Simulation summary

formula, functional, remark, result
P21/m Nb2Se3(10-1) on Pnma SrNbO3(100), r2SCAN+rVV10, -, work of separation 1.20 J/m²; shortest distance across 2.63 Å; contact potential 2.53 eV
"Si(100) with a Ru2Si overlayer, with La segregated at the interface", r2SCAN, -, interface energy -0.48 J/m²
"GaAs/ZnMgS (37.5% Zn) interface, coherently strained to (110)-oriented GaAs", HSE06 + spin-orbit coupling, this method failed a lab check: barrier for electrons, electron barrier from the first layer into the second 0.307 eV
InP(110) with a CoSi2 overlayer, r2SCAN with HSE06 band edges, this method failed a lab check: a barrier's change between two contacts on one III–V crystal; this method failed a lab check: a barrier's change between two nitrides or other such compounds on Si or Ge, electron barrier 0.43 eV; hole barrier 0.90 eV
Na(110)–Mo2C(110) interface, r2SCAN+rVV10, -, work of separation 1.43 J/m²; work of adhesion (at most twice the metal's surface energy) 0.53 J/m²; contact angle 0 degrees; spacing 1.95 Å
RuAl(110)–CaO(110) interface, r2SCAN+rVV10 with HSE06 band edges, -, electron barrier 1.86 eV
orthorhombic BaGeO3(001)/tetragonal CdSnAs2(110) interface, r2SCAN+rVV10, -, work of separation 0.43 J/m²; shortest distance across 2.11 Å; interface dipole -1.58 eV
tetragonal Ga2AsP(100) [zincblende (110)]/tetragonal InGaP2(100) [zincblende (110)] interface, r2SCAN+rVV10, -, work of separation 1.94 J/m²; shortest distance across 2.36 Å; interface dipole -0.12 eV
cubic Sc3InN(100)/tetragonal LaOCl(001) interface, r2SCAN+rVV10, this method failed a lab check: work of separation, work of separation 0.46 J/m²
fcc Ac(110)/perovskite YScO3(001) interface, r2SCAN+rVV10, this method failed a lab check: work of separation, work of separation 1.36 J/m²
tetragonal FePt(100)/monoclinic Y2Si2O7(110) interface, r2SCAN+rVV10, this method failed a lab check: work of separation, work of separation 1.05 J/m²
Ir(111) on Pt2Si(112) (ThH2 structure), r2SCAN+rVV10, -, work of separation 3.59 J/m²; work of adhesion (at most twice the metal's surface energy) 3.59 J/m²; contact angle 76 degrees; spacing 2.11 Å
GaSe on PtSe2, r2SCAN+rVV10 with HSE06 band edges, this method failed a lab check: barrier for holes, hole barrier from the lower sheet into the upper 0.548 eV
amorphous TaYO4 on SiGe3, r2SCAN with hybrid band edges, a learned potential made the glass; this method failed its lab check, electron barrier 1.85 eV; hole barrier 3.262 eV
GaN/Al0.5Ga0.5N on GaN(0001), HSE06 + spin-orbit coupling, this method failed a lab check: barrier for holes, hole barrier from the first layer into the second 0.340 eV
R-3c GaF3(01-12) on Pnma YCrO3(110), r2SCAN+rVV10, -, work of separation 2.10 J/m²; shortest distance across 1.86 Å; interface dipole 2.21 eV
TiPdGe on O-terminated diamond(111), r2SCAN, -, interface energy -5.83 J/m²
orthorhombic Mo2C(010) on a rhombohedral InGaZnO4(11-20) substrate, r2SCAN+rVV10 with HSE06 band edges, this method failed a lab check: a barrier's change between two metals on one substrate, electron barrier -0.19 eV; hole barrier 3.17 eV
GaAs(110) with a Sc overlayer, r2SCAN, -, interface energy -2.79 J/m²
rhombohedral Sr3P2O8(0001) grown on hexagonal ZnO(10-10), r2SCAN+rVV10 with HSE06 band edges, -, valence offset (film less substrate) -0.41 eV; conduction offset (film less substrate) 4.61 eV
cubic InP(110)/tetragonal AgGaSe2(101) interface, r2SCAN+rVV10, -, work of separation 0.64 J/m²; shortest distance across 2.30 Å; interface dipole -0.33 eV
orthorhombic V3B4(110)/rhombohedral BaNiF6(11-20) interface, r2SCAN+rVV10, -, shortest distance across 1.45 Å; interface dipole -2.23 eV
Pmn21 Cu2HgSiS4(010) on Fdd2 Sr3As4(010), r2SCAN+rVV10, -, work of separation 0.63 J/m²; shortest distance across 2.40 Å; interface dipole 1.53 eV
O-terminated diamond(111) with an Yb overlayer, r2SCAN with HSE06 band edges, this method failed its lab check, electron barrier 4.16 eV; hole barrier 1.14 eV
hexagonal Mg(10-11) on a rock-salt NiO(100) substrate, r2SCAN+rVV10 with HSE06 band edges, this method failed a lab check: a barrier's change between two metals on one substrate, electron barrier 2.36 eV; hole barrier 2.27 eV
Ag(111)–TeO2(100) interface, r2SCAN+rVV10, this method failed a lab check: a work of adhesion's change between two substrates, work of separation 0.37 J/m²; work of adhesion (at most twice the metal's surface energy) 0.37 J/m²; contact angle 134 degrees
SiO2(101) [P41212] grown on rhombohedral BiI3(01-12), r2SCAN+rVV10 with HSE06 band edges, -, valence offset (film less substrate) -2.50 eV
"largely disordered La3Hf on an Al2O3 substrate, interfacial oxygen 4.5 nm⁻²", r2SCAN, a learned potential made the glass, work function of the parted electrode 2.855 eV
Pm-3m NiAl(110) on I4/mmm Pa(110), r2SCAN+rVV10, -, work of separation 3.23 J/m²; shortest distance across 2.66 Å; contact potential 1.19 eV
cubic C(110) grown on cubic GaSb(110), r2SCAN+rVV10 with HSE06 band edges, -, valence offset (film less substrate) -0.26 eV; conduction offset (film less substrate) 4.43 eV
P63/mmc WS2(0001) on R-3c Al2O3(0001), r2SCAN+rVV10 with HSE06 band edges, -, valence offset (film less substrate) 1.65 eV; conduction offset (film less substrate) -5.05 eV
Cu(001)–GaPO4(01−12) interface, r2SCAN+rVV10, this method failed a lab check: a work of adhesion's change between two substrates, work of separation 0.89 J/m²; work of adhesion (at most twice the metal's surface energy) 0.89 J/m²; contact angle 124 degrees